First-principles data

Compound, Symmetry, System, Functional, Remark, Result
Ge2Pb3Si, "P3m1, trigonal", external pressure of 1.5 GPa, PBE, -, volume per atom 31.4 Å3/atom
Ga2In3, "C2/m, monoclinic", -, MACE-MPA-0 (machine-learned potential), doubtful, min. optical phonon freq. at Γ (imag. as negative) 28.78 cm^-1
Cd3HgTe5Zn, "Cm, monoclinic", -, r²SCAN, -, volume per atom 33.9 Å3/atom
GeSiO4, Cmmm, +1.12% shear strain between [001] and [100], rigid-ion Morse (force field), -, E(ε) − E(0) 0.744 meV atom⁻¹; shear stress 2.401 GPa